Task: estimate the HSE06 result for Ru on Al's site in wurtzite AlN in P63mc (charge -2, spin 3/2, about C3v symmetry, nucleus: N with 3 Al at 1.81 to 1.82 Å and 1 Ru at 2.21 Å, 2.21 Å from the atom with the most spin, mean of 3 alike).
Answer: isotropic ¹⁴N hyperfine coupling a 3.52 MHz, axial ¹⁴N hyperfine coupling b (A∥ = a + 2b) 0.50 MHz, quadrupole coupling eQVzz/h of ¹⁴N 0.67 MHz, field-gradient asymmetry η 0.41, net spin on the atom (in its Voronoi cell) 0.088 electrons and net s spin on the atom (in its PAW sphere) 0.004 electrons